Computed values

AlPd<sub>2</sub>Zr<sub>2</sub>Sb in I-42d
functional: DFT-PBEsol
frequency of the lowest Γ-point optical mode (negative values denote imaginary frequencies): 108.6 cm-1

NaBC in P6<sub>3</sub>/mmc, (0001) plane strained biaxially by -1.5%
functional: DFT (LDA)
frequency of the lowest Γ-point optical mode (negative values denote imaginary frequencies): 163.5 cm-1

Mg2SiTe2Se2 in Fmm2
functional: DFT-PBEsol
B<sub>0</sub>: 26 GPa

Sc<sub>2</sub>SbTe in R3m
functional: DFT-r2SCAN
resistivity–mean free path product in the basal plane: 16.23 10⁻¹⁶ Ω m²
c-axis resistivity scaling figure of merit (ρ<sub>0λ</sub>): 45.29 10⁻¹⁶ Ω m²
energy per atom referenced to the R-3m structure: 54.97 meV/atom

IrZr<sub>5</sub> in Cmmm
functional: DFT-r2SCAN
frequency of the lowest Γ-point optical mode (negative values denote imaginary frequencies): 47.36 cm-1

Hg3SSeTe in Cm
functional: mBEEF
V/N: 30.1 Å3/atom

GaAuS<sub>2</sub> in R-3m
functional: DFT-HSE06
calculated bandgap: 1.54 eV

NbIr in Cmmm
functional: optB86b-vdW
remark: doubtful: it includes the strain energy of another functional's geometry
E<sub>f</sub>: -0.52 eV per atom